Relaxed structures from a DFT study of atomic H adsorbed on Ru(0001) precovered with 12.6 Si per nm²

They can include metastable forms and reference structures, such as a clean host or a free molecule. Learned potentials proposed many of the starting structures, and made any amorphous part.

A slab (HRu100Si20), relaxed in rev-vdW-DF2 with the first 50 atoms held:
121
Lattice="13.5531 0 0 -6.7765 11.7373 0 0 0 22.5" pbc="T T F"
Ru 0 1.565 6
Ru 2.711 1.565 6
Ru 5.421 1.565 6
Ru 8.132 1.565 6
Ru 10.842 1.565 6
Ru -1.355 3.912 6
Ru 1.355 3.912 6
Ru 4.066 3.912 6
Ru 6.777 3.912 6
Ru 9.487 3.912 6
Ru -2.711 6.26 6
Ru 0 6.26 6
Ru 2.711 6.26 6
Ru 5.421 6.26 6
Ru 8.132 6.26 6
Ru -4.066 8.607 6
Ru -1.355 8.607 6
Ru 1.355 8.607 6
Ru 4.066 8.607 6
Ru 6.776 8.607 6
Ru -5.421 10.955 6
Ru -2.711 10.955 6
Ru 0 10.955 6
Ru 2.711 10.955 6
Ru 5.421 10.955 6
Ru 1.355 0.782 8.138
Ru 4.066 0.782 8.138
Ru 6.777 0.782 8.138
Ru 9.487 0.782 8.138
Ru 12.198 0.782 8.138
Ru 0 3.13 8.138
Ru 2.711 3.13 8.138
Ru 5.421 3.13 8.138
Ru 8.132 3.13 8.138
Ru 10.843 3.13 8.138
Ru -1.355 5.477 8.138
Ru 1.355 5.477 8.138
Ru 4.066 5.477 8.138
Ru 6.777 5.477 8.138
Ru 9.487 5.477 8.138
Ru -2.711 7.825 8.138
Ru 0 7.825 8.138
Ru 2.711 7.825 8.138
Ru 5.421 7.825 8.138
Ru 8.132 7.825 8.138
Ru -4.066 10.172 8.138
Ru -1.355 10.172 8.138
Ru 1.355 10.172 8.138
Ru 4.066 10.172 8.138
Ru 6.777 10.172 8.138
Ru 2.711 1.579 10.246
Ru 5.425 1.59 10.225
Ru 8.131 1.574 10.25
Ru -1.353 3.911 10.245
Ru 6.759 3.894 10.248
Ru 9.486 3.917 10.249
Ru 5.416 6.246 10.247
Ru 0.002 6.265 10.232
Ru 8.142 6.261 10.226
Ru -4.056 8.618 10.222
Ru -1.375 8.646 10.232
Ru 1.376 8.617 10.245
Ru 6.774 8.604 10.228
Ru -2.687 10.929 10.246
Ru -0.019 10.918 10.248
Ru 5.415 10.959 10.24
Ru -0.001 1.559 10.251
Ru 10.844 1.561 10.254
Ru 1.358 3.912 10.252
Ru 4.096 3.896 10.26
Ru -2.717 6.272 10.262
Ru 2.717 6.27 10.265
Ru 4.045 8.597 10.252
Ru 2.704 10.947 10.262
Ru -5.404 10.958 10.252
Ru 4.07 0.814 12.304
Ru 6.782 0.797 12.308
Ru 6.78 5.465 12.338
Ru -0.011 7.848 12.292
Ru 5.428 7.816 12.334
Ru 8.121 7.832 12.34
Ru 6.779 10.17 12.341
Ru 1.351 0.78 12.381
Ru 9.512 0.788 12.39
Ru 12.19 0.751 12.428
Ru 0.033 3.134 12.395
Ru 2.713 3.107 12.384
Ru 8.147 3.104 12.383
Ru 10.835 3.148 12.377
Ru -1.354 5.465 12.355
Ru 1.304 5.495 12.358
Ru 4.096 5.457 12.391
Ru 9.499 5.5 12.423
Ru -2.751 7.832 12.398
Ru -4.067 10.158 12.38
Ru 1.376 10.167 12.402
Ru 4.072 10.151 12.381
Ru 2.678 7.749 12.663
Ru 5.442 3.113 12.928
Ru -1.364 10.204 12.878
Si 0.903 7.055 14.337
Si -1.317 8.278 14.333
Si 6.776 8.658 14.348
Si 0.296 11.245 14.345
Si -3.017 11.264 14.339
Si 7.076 2.037 14.388
Si 3.794 2.064 14.381
Si 9.526 2.654 14.421
Si -2.429 4.565 14.423
Si 0.031 4.747 14.408
Si 5.579 5.042 14.385
Si 7.801 6.429 14.358
Si 2.738 10.537 14.449
Si -5.452 10.714 14.399
Si 10.88 0.728 14.515
Si -0.044 0.923 14.492
Si 1.398 2.796 14.486
Si -3.372 6.737 14.523
Si 4.335 8.67 14.456
Si 3.567 6.415 14.558
H 2.803 5.925 15.757

A slab (HRu100Si20), relaxed in rev-vdW-DF2 with the first 50 atoms held:
121
Lattice="13.5531 0 0 -6.7765 11.7373 0 0 0 22.5" pbc="T T F"
Ru 0 1.565 6
Ru 2.711 1.565 6
Ru 5.421 1.565 6
Ru 8.132 1.565 6
Ru 10.842 1.565 6
Ru -1.355 3.912 6
Ru 1.355 3.912 6
Ru 4.066 3.912 6
Ru 6.777 3.912 6
Ru 9.487 3.912 6
Ru -2.711 6.26 6
Ru 0 6.26 6
Ru 2.711 6.26 6
Ru 5.421 6.26 6
Ru 8.132 6.26 6
Ru -4.066 8.607 6
Ru -1.355 8.607 6
Ru 1.355 8.607 6
Ru 4.066 8.607 6
Ru 6.776 8.607 6
Ru -5.421 10.955 6
Ru -2.711 10.955 6
Ru 0 10.955 6
Ru 2.711 10.955 6
Ru 5.421 10.955 6
Ru 1.355 0.782 8.138
Ru 4.066 0.782 8.138
Ru 6.777 0.782 8.138
Ru 9.487 0.782 8.138
Ru 12.198 0.782 8.138
Ru 0 3.13 8.138
Ru 2.711 3.13 8.138
Ru 5.421 3.13 8.138
Ru 8.132 3.13 8.138
Ru 10.843 3.13 8.138
Ru -1.355 5.477 8.138
Ru 1.355 5.477 8.138
Ru 4.066 5.477 8.138
Ru 6.777 5.477 8.138
Ru 9.487 5.477 8.138
Ru -2.711 7.825 8.138
Ru 0 7.825 8.138
Ru 2.711 7.825 8.138
Ru 5.421 7.825 8.138
Ru 8.132 7.825 8.138
Ru -4.066 10.172 8.138
Ru -1.355 10.172 8.138
Ru 1.355 10.172 8.138
Ru 4.066 10.172 8.138
Ru 6.777 10.172 8.138
Ru 0.01 1.56 10.228
Ru 2.711 1.574 10.247
Ru 5.427 1.593 10.223
Ru 8.132 1.575 10.239
Ru 10.841 1.568 10.233
Ru -1.359 3.915 10.242
Ru 1.363 3.926 10.243
Ru 4.087 3.883 10.239
Ru 6.762 3.888 10.241
Ru 9.482 3.909 10.232
Ru 5.427 6.249 10.239
Ru 2.703 6.262 10.228
Ru 8.136 6.256 10.236
Ru -4.05 8.609 10.247
Ru 4.075 8.616 10.243
Ru -2.693 10.928 10.246
Ru -0.034 10.931 10.231
Ru 2.711 10.951 10.232
Ru -2.713 6.27 10.271
Ru 0.022 6.285 10.295
Ru -1.345 8.622 10.29
Ru 1.336 8.609 10.259
Ru 6.772 8.605 10.252
Ru -5.413 10.948 10.255
Ru 5.417 10.952 10.255
Ru 4.065 0.824 12.299
Ru 6.784 0.799 12.305
Ru 0.03 3.145 12.341
Ru 4.099 5.446 12.321
Ru 6.76 5.452 12.344
Ru 1.351 10.221 12.337
Ru 1.336 0.798 12.38
Ru 9.537 0.79 12.361
Ru 12.214 0.788 12.363
Ru 2.71 3.108 12.381
Ru 8.139 3.081 12.382
Ru 10.813 3.14 12.367
Ru -1.346 5.441 12.366
Ru 1.38 5.487 12.445
Ru 9.498 5.466 12.402
Ru 2.752 7.821 12.388
Ru 5.419 7.81 12.365
Ru 8.125 7.803 12.365
Ru -4.096 10.161 12.381
Ru 4.05 10.211 12.441
Ru 6.774 10.175 12.394
Ru -2.772 7.799 12.454
Ru 0.069 7.814 12.647
Ru -1.394 10.245 12.732
Ru 5.436 3.103 12.921
Si -1.473 8.485 14.308
Si 0.224 11.191 14.328
Si -2.976 11.254 14.32
Si 10.912 0.072 14.351
Si 7.089 2.027 14.389
Si 3.781 2.06 14.386
Si 9.582 2.31 14.361
Si 1.303 2.521 14.386
Si -2.586 4.501 14.396
Si -0.149 4.548 14.391
Si 5.437 5.019 14.378
Si 3.32 6.393 14.383
Si 7.617 6.387 14.4
Si 6.684 8.591 14.387
Si 4.166 8.716 14.409
Si 1.663 9.044 14.385
Si -0.091 0.583 14.476
Si -3.588 6.679 14.513
Si -5.388 10.48 14.48
Si 0.946 6.63 14.638
H -1.43 8.515 15.804

A slab (HRu100Si20), relaxed in rev-vdW-DF2 with the first 50 atoms held:
121
Lattice="13.5531 0 0 -6.7765 11.7373 0 0 0 22.5" pbc="T T F"
Ru 0 1.565 6
Ru 2.711 1.565 6
Ru 5.421 1.565 6
Ru 8.132 1.565 6
Ru 10.842 1.565 6
Ru -1.355 3.912 6
Ru 1.355 3.912 6
Ru 4.066 3.912 6
Ru 6.777 3.912 6
Ru 9.487 3.912 6
Ru -2.711 6.26 6
Ru 0 6.26 6
Ru 2.711 6.26 6
Ru 5.421 6.26 6
Ru 8.132 6.26 6
Ru -4.066 8.607 6
Ru -1.355 8.607 6
Ru 1.355 8.607 6
Ru 4.066 8.607 6
Ru 6.776 8.607 6
Ru -5.421 10.955 6
Ru -2.711 10.955 6
Ru 0 10.955 6
Ru 2.711 10.955 6
Ru 5.421 10.955 6
Ru 1.355 0.782 8.138
Ru 4.066 0.782 8.138
Ru 6.777 0.782 8.138
Ru 9.487 0.782 8.138
Ru 12.198 0.782 8.138
Ru 0 3.13 8.138
Ru 2.711 3.13 8.138
Ru 5.421 3.13 8.138
Ru 8.132 3.13 8.138
Ru 10.843 3.13 8.138
Ru -1.355 5.477 8.138
Ru 1.355 5.477 8.138
Ru 4.066 5.477 8.138
Ru 6.777 5.477 8.138
Ru 9.487 5.477 8.138
Ru -2.711 7.825 8.138
Ru 0 7.825 8.138
Ru 2.711 7.825 8.138
Ru 5.421 7.825 8.138
Ru 8.132 7.825 8.138
Ru -4.066 10.172 8.138
Ru -1.355 10.172 8.138
Ru 1.355 10.172 8.138
Ru 4.066 10.172 8.138
Ru 6.777 10.172 8.138
Ru 0.012 1.562 10.233
Ru 2.713 1.572 10.246
Ru 5.428 1.581 10.224
Ru 8.129 1.571 10.238
Ru 10.842 1.567 10.232
Ru -1.356 3.924 10.247
Ru 9.476 3.909 10.233
Ru 2.705 6.246 10.236
Ru 8.13 6.248 10.228
Ru -4.058 8.617 10.212
Ru 1.346 8.619 10.235
Ru 4.086 8.617 10.24
Ru 6.766 8.606 10.237
Ru -2.689 10.922 10.244
Ru -0.032 10.93 10.229
Ru 2.714 10.948 10.234
Ru 1.36 3.936 10.269
Ru 4.087 3.894 10.252
Ru 6.759 3.898 10.258
Ru -2.707 6.263 10.259
Ru 0.02 6.269 10.288
Ru 5.43 6.251 10.266
Ru -1.351 8.633 10.277
Ru 5.414 10.95 10.256
Ru -5.412 10.954 10.255
Ru 4.069 0.793 12.299
Ru 6.784 0.772 12.308
Ru 2.742 7.841 12.34
Ru 8.139 7.827 12.311
Ru 1.346 0.787 12.392
Ru 9.541 0.787 12.356
Ru 12.216 0.794 12.363
Ru 0.021 3.139 12.363
Ru 2.718 3.091 12.372
Ru 8.145 3.067 12.381
Ru 10.813 3.141 12.37
Ru 4.087 5.447 12.384
Ru -1.362 5.463 12.403
Ru 6.79 5.464 12.426
Ru 9.484 5.47 12.363
Ru -2.762 7.81 12.366
Ru 5.432 7.816 12.406
Ru -4.084 10.143 12.372
Ru 1.351 10.206 12.354
Ru 6.781 10.169 12.373
Ru 1.345 5.52 12.547
Ru 0.044 7.832 12.457
Ru 4.055 10.214 12.462
Ru 5.436 3.057 12.854
Ru -1.398 10.169 12.854
Si 5.441 4.916 14.291
Si 3.017 6.358 14.313
Si 8.006 6.369 14.313
Si 6.86 8.53 14.346
Si -3.014 11.239 14.33
Si 0.26 11.186 14.347
Si 10.916 0.076 14.352
Si 3.817 2.044 14.374
Si 7.069 2.015 14.383
Si 9.583 2.288 14.354
Si 1.383 2.578 14.427
Si -1.454 8.255 14.369
Si 4.197 8.627 14.376
Si 1.77 9.018 14.379
Si -5.421 10.592 14.438
Si -0.101 0.715 14.492
Si -2.296 4.248 14.494
Si 0.033 4.54 14.486
Si -3.157 6.449 14.452
Si 0.613 6.858 14.701
H 5.44 5.062 15.781

A slab (HRu100Si20), relaxed in rev-vdW-DF2 with the first 50 atoms held:
121
Lattice="13.5531 0 0 -6.7765 11.7373 0 0 0 22.5" pbc="T T F"
Ru 0 1.565 6
Ru 2.711 1.565 6
Ru 5.421 1.565 6
Ru 8.132 1.565 6
Ru 10.842 1.565 6
Ru -1.355 3.912 6
Ru 1.355 3.912 6
Ru 4.066 3.912 6
Ru 6.777 3.912 6
Ru 9.487 3.912 6
Ru -2.711 6.26 6
Ru 0 6.26 6
Ru 2.711 6.26 6
Ru 5.421 6.26 6
Ru 8.132 6.26 6
Ru -4.066 8.607 6
Ru -1.355 8.607 6
Ru 1.355 8.607 6
Ru 4.066 8.607 6
Ru 6.776 8.607 6
Ru -5.421 10.955 6
Ru -2.711 10.955 6
Ru 0 10.955 6
Ru 2.711 10.955 6
Ru 5.421 10.955 6
Ru 1.355 0.782 8.138
Ru 4.066 0.782 8.138
Ru 6.777 0.782 8.138
Ru 9.487 0.782 8.138
Ru 12.198 0.782 8.138
Ru 0 3.13 8.138
Ru 2.711 3.13 8.138
Ru 5.421 3.13 8.138
Ru 8.132 3.13 8.138
Ru 10.843 3.13 8.138
Ru -1.355 5.477 8.138
Ru 1.355 5.477 8.138
Ru 4.066 5.477 8.138
Ru 6.777 5.477 8.138
Ru 9.487 5.477 8.138
Ru -2.711 7.825 8.138
Ru 0 7.825 8.138
Ru 2.711 7.825 8.138
Ru 5.421 7.825 8.138
Ru 8.132 7.825 8.138
Ru -4.066 10.172 8.138
Ru -1.355 10.172 8.138
Ru 1.355 10.172 8.138
Ru 4.066 10.172 8.138
Ru 6.777 10.172 8.138
Ru 2.72 1.573 10.239
Ru 5.419 1.587 10.226
Ru 8.129 1.573 10.24
Ru 1.36 3.917 10.238
Ru 6.753 3.898 10.246
Ru 9.491 3.908 10.247
Ru 5.426 6.242 10.245
Ru 2.707 6.261 10.219
Ru 8.126 6.267 10.248
Ru -4.067 8.62 10.238
Ru 1.347 8.615 10.234
Ru 4.072 8.607 10.227
Ru -2.689 10.923 10.245
Ru -0.026 10.925 10.241
Ru 2.702 10.959 10.246
Ru 5.428 10.962 10.242
Ru -0.004 1.563 10.251
Ru 10.845 1.564 10.252
Ru -1.359 3.916 10.255
Ru 4.092 3.895 10.252
Ru -2.709 6.265 10.251
Ru 0.002 6.265 10.258
Ru -1.349 8.639 10.26
Ru 6.784 8.609 10.257
Ru -5.413 10.944 10.257
Ru 4.065 0.798 12.312
Ru 6.775 0.798 12.302
Ru 4.071 10.168 12.342
Ru 1.34 0.804 12.351
Ru 9.494 0.779 12.389
Ru 12.21 0.768 12.433
Ru 2.712 3.094 12.374
Ru 8.127 3.103 12.364
Ru 10.821 3.135 12.416
Ru 0.025 3.155 12.375
Ru -1.334 5.479 12.406
Ru 1.389 5.487 12.379
Ru 4.08 5.467 12.354
Ru 6.767 5.461 12.377
Ru 9.51 5.483 12.358
Ru -2.732 7.826 12.358
Ru 0.003 7.805 12.418
Ru 2.756 7.812 12.357
Ru 5.417 7.808 12.353
Ru 8.135 7.799 12.433
Ru -4.082 10.161 12.408
Ru 1.361 10.2 12.393
Ru 6.778 10.183 12.43
Ru 5.414 3.117 12.89
Ru -1.355 10.18 12.879
H 1.357 8.627 13.336
Si 1.312 2.474 14.349
Si 2.88 6.308 14.332
Si -2.991 11.249 14.349
Si 3.799 2.055 14.39
Si 7.017 2.058 14.367
Si 5.322 5.024 14.396
Si 0.336 6.402 14.434
Si -3.751 6.951 14.397
Si -1.44 8.253 14.388
Si 4.007 8.629 14.357
Si 6.457 8.633 14.439
Si 2.753 10.752 14.398
Si 0.275 11.255 14.356
Si 0.004 0.481 14.453
Si 10.902 0.949 14.504
Si 9.358 2.738 14.502
Si -0.603 4.241 14.499
Si 10.635 4.686 14.473
Si 7.424 6.482 14.497
Si -5.373 10.315 14.528
